Computed values

Compound, Space group, System, Method, Result
one Pd atom on free-standing monolayer 1H-TaS2 with one S vacancy in the upper face, -, where it lands from above, rev-vdW-DF2, net atomic charge of Pd from Bader analysis -0.45 e; site-projected moment of Pd (Hirshfeld scheme) 0.00 Bohr magnetons; net spin moment 0 Bohr magnetons; nearest-neighbour Pd–Ta distance 2.63 Å
cobalt (Co), "P6_3/mmc, no. 194", "decohesion at a (0001) layer of palladium atoms substituting for cobalt, 4.78 Pd atoms/nm² (1 per 4 primitive in-plane cells), charge-neutral supercell, cleavage plane between atomic layers 1.98 Å apart, Pd in the crystal prior to cleavage", DFT-PBEsol, q_Bader(Pd) -0.49 e; shortest Pd-Co interatomic distance 2.457 Å; magnetic moment on the Pd atom 0.38 Bohr magnetons; expansion perpendicular to the sheet 0.11 Å
lone palladium atom on a free-standing one-layer 1H-MoSe2 membrane with a small pore of two neighbouring missing Se columns, -, at its adsorption site, r²SCAN+rVV10, net atomic charge of Pd from Bader analysis -0.22 e; site-projected moment of Pd (Hirshfeld scheme) 0.00 Bohr magnetons; net spin moment 0 Bohr magnetons; nearest-neighbour Pd–Mo distance 2.46 Å; nearest-neighbour Pd–Se distance 2.56 Å
nickel monoaluminide (NiAl), "Pm-3m, no. 221", "vacancy-assisted Pd migration, Ni-site substitutional–vacancy pair, vacancy also on the Ni site", DFT-r2SCAN, "Q_Bader(Pd), lowest-energy state -2.57 e; magnetic moment of Pd in the lowest-energy state 0.0 Bohr magnetons; relaxation volume Ω_rel of the lowest-energy state 2.7 Å^3; shortest Pd–Al interatomic distance in the most stable configuration 2.53 Å; shortest Pd–Ni interatomic distance in the most stable configuration 2.84 Å"
one Pd atom on free-standing monolayer 1H-WSe2 with one Se vacancy in the upper face, -, where it lands from above, r²SCAN+rVV10, net atomic charge of Pd from Bader analysis -0.30 e; site-projected moment of Pd (Hirshfeld scheme) 0.00 Bohr magnetons; net spin moment 0 Bohr magnetons; nearest-neighbour Pd–W distance 2.64 Å
ruthenium metal (Ru), "Fm-3m, no. 225", Pd substituting for Ru at an intrinsic stacking fault (ISF) on (111), r²SCAN (VASP), "net atomic charge of Pd from Bader analysis, site nearest the fault plane -0.2 e; d_min(Pd–Ru) at the site closest to the fault plane 2.668 Å; distance of the Pd atom from its nominal position when occupying the site nearest the fault plane 0.03 Å; QTAIM charge of Pd at a site remote from the fault -0.2 e; shortest Pd–Ru bond length far from the fault 2.715 Å; off-center displacement of Pd far from the fault 0.00 Å"
titanium mononitride (TiN), "Fm-3m, no. 225", "vacancy-assisted Pd migration, N-site substitutional–vacancy pair, vacancy also on the N site", DFT-r2SCAN, Bader charge on Pd at the saddle point -1.20 e; magnetic moment of Pd at the transition state 0.0 Bohr magnetons; V_rel (saddle point) 20.0 Å^3; closest Pd-Ti contact in the saddle-point configuration 2.31 Å; closest Pd-N contact in the saddle-point configuration 2.91 Å
one Pd atom on a substrate-free 1T-HfS2 single layer with an isolated S vacancy in the upper atomic plane of S, -, where the adatom comes to rest after approaching the upper face, r²SCAN+rVV10, net atomic charge of Pd from Bader analysis -0.79 e; site-projected moment of Pd (Hirshfeld scheme) 0.00 Bohr magnetons; net spin moment 0 Bohr magnetons; nearest-neighbour Pd–Hf distance 2.65 Å
lone palladium (Pd) atom on free-standing monolayer hexagonal BN with a single B vacancy whose 3 surrounding atoms are O-substituted, -, at its adsorption site, r²SCAN+rVV10, net atomic charge of Pd from Bader analysis 0.06 e; site-projected moment of Pd (Hirshfeld scheme) 0.00 Bohr magnetons; net spin moment 0 Bohr magnetons; nearest-neighbour Pd–N distance 2.11 Å
titanium disilicide (TiSi2), "Fddd, no. 70", "substitutional Pd on the Ti site at a stacking fault on the (001) plane, R = 1/4[110], b < a < c setting", DFT-r2SCAN, "net atomic charge of Pd from Bader analysis, site nearest the fault plane -0.60 e; dNN(Pd), site closest to fault plane 2.59 Å; QTAIM charge of Pd at a site remote from the fault -0.60 e; Pd nearest-neighbour distance far from the fault plane 2.572 Å; ΔV_rel at a site remote from the fault plane -0.4 Å^3"
one Pd atom on free-standing monolayer 1T-ZrS2 with one S vacancy in the upper face, -, where it lands from above, r²SCAN+rVV10, net atomic charge of Pd from Bader analysis -0.74 e; site-projected moment of Pd (Hirshfeld scheme) 0.00 Bohr magnetons; net spin moment 0 Bohr magnetons; nearest-neighbour Pd–Zr distance 2.68 Å
one Pd atom on free-standing monolayer 1H-NbS2 with one S vacancy in the upper face, -, where it lands from below, rev-vdW-DF2, net atomic charge of Pd from Bader analysis 0.08 e; site-projected moment of Pd (Hirshfeld scheme) 0.00 Bohr magnetons; net spin moment 0 Bohr magnetons; nearest-neighbour Pd–S distance 2.29 Å; nearest-neighbour Pd–Nb distance 2.80 Å
molybdenum (Mo), "Im-3m, no. 229", substitutional Pd on the Mo site at the maximum of the generalized stacking fault energy (GSFE) curve for 1/2[1-11] slip on the (110) plane, DFT-r2SCAN, "net atomic charge of Pd from Bader analysis, site nearest the fault plane -0.87 e; dNN(Pd), site closest to fault plane 2.721 Å; QTAIM charge of Pd at a site remote from the fault -0.88 e; Pd nearest-neighbour distance far from the fault plane 2.778 Å; ΔV_rel at a site remote from the fault plane -0.6 Å^3"
one Pd atom on a substrate-free 1T-HfSe2 single layer with an isolated Se vacancy in the upper atomic plane of Se, -, adsorption site on approach from below, r²SCAN+rVV10, net atomic charge of Pd from Bader analysis -0.56 e; site-projected moment of Pd (Hirshfeld scheme) 0.00 Bohr magnetons; net spin moment 0 Bohr magnetons; nearest-neighbour Pd–Se distance 2.46 Å; nearest-neighbour Pd–Hf distance 2.68 Å